Calculated properties

* CdP₈Te [P2]: r²SCAN+rVV10 shear modulus 16 GPa, tensile modulus 40 GPa
* SrRh6As4 [P-6m2]: DFT (PBE) shear modulus 61 GPa, tensile modulus 163 GPa
* GaPtCrV [F-43m]: r2SCAN meta-GGA shear modulus 49 GPa, tensile modulus 131 GPa
* SnAlSc₆B₂ [Fm-3m]: DFT (PBE) shear modulus 64 GPa, tensile modulus 153 GPa
* Cr₂MnTl₂O₆ [Pnma]: r²SCAN+rVV10 shear modulus 28 GPa, tensile modulus 77 GPa
* Ir₃Li [P6₃/mmc]: r2SCAN meta-GGA shear modulus 80 GPa, tensile modulus 218 GPa
* BiSnEu [I4₁/amd]: r²SCAN+rVV10 shear modulus 17 GPa, tensile modulus 46 GPa
* Os₃ReY₂ [P6₃/mmc]: DFT (PBE) shear modulus 46 GPa, tensile modulus 130 GPa
* V₂CsF₇ [Cmcm]: r²SCAN+rVV10 shear modulus 24 GPa, tensile modulus 61 GPa
* Mo₂NaO₄ [C2/m]: r²SCAN+rVV10 shear modulus 70 GPa, tensile modulus 176 GPa
* RbK3Pt2C4 [P3m1]: r²SCAN+rVV10 shear modulus 19 GPa, tensile modulus 51 GPa
* RuSr₂H₆ [Fm-3m]: DFT (PBE) shear modulus 32 GPa, tensile modulus 78 GPa
* BiCuLaSb [P4/nmm]: r2SCAN meta-GGA shear modulus 29 GPa, tensile modulus 76 GPa
* Ru₂ReB₃ [I4₁md]: r2SCAN meta-GGA shear modulus 200 GPa, tensile modulus 500 GPa
* KF [Cmmm], spin-paired calculation: r²SCAN+rVV10 shear modulus 10.2 GPa, tensile modulus 26.4 GPa; vs measured: KF (Fm-3m): Young's modulus 41 GPa; KF (rock salt, Fm-3m): shear modulus 16.41 GPa (300 K, Hill average of single-crystal constants, ultrasonic pulse)
* PbCs₂F₆ [Fm-3m]: r2SCAN meta-GGA shear modulus 5 GPa, tensile modulus 14 GPa